Computed values

Task: estimate the r2SCAN meta-GGA result for tetragonal CsRbMnCl4Br2 (No. 119) (in the CsKMnCl4Br2 lattice).
Answer: magnetic moment 0.33 μB per atom

Q: What does PET-OMat-S (machine-learned potential) give for tetragonal NbCo4Ag5 (No. 123)?
A: The GH is 36.47 GPa, the aggregate Young's modulus Y (VRH) is 99.82 GPa, the C11 is 219.3 GPa, the C12 is 75.00 GPa, the C13 is 102.0 GPa and the C33 is 150.9 GPa.

Q: What does DFT (PBEsol) give for monoclinic HfZrV2C2N2 (No. 12) (remark: doubtful)?
A: The heat of formation is -1.01 eV/atom.

Q: What does DFT (PBEsol) give for rhombohedral RbKSrCr2O8 (No. 160) (biaxially strained by +3% in the (0001) plane)?
A: The electron effective mass is 2.79 mₑ.

Q: What does DFT (PBEsol) give for rhombohedral Cu3AuSn6 (No. 166) (-1% [0001] uniaxial strain)?
A: The DOS near EF (about ±0.2 eV) is 0.405 states/eV per atom, the strain energy is 0.462 meV atom⁻¹ and the longitudinal stress in uniaxial tension (+) or compression (−) is -0.785 GPa.

Q: What does r²SCAN+rVV10 give for rhombohedral Ru3Ir2Ni2 (No. 166) (biaxially strained by +2% in the (10-10) plane)?
A: The calculated energy band gap is 0.00 eV.

Task: estimate the r2SCAN meta-GGA result for tetragonal Sc2Pd2Pb (No. 127) (biaxially strained by +3% in the (110) plane).
Answer: out-of-plane strain ε⊥ for the (110) orientation -2.975 %

Q: What does DFT (PBEsol) give for trigonal PtIrNi (No. 156) (in the PtCoNi lattice)?
A: The DOS near EF (about ±0.2 eV) is 1.560 states/eV per atom.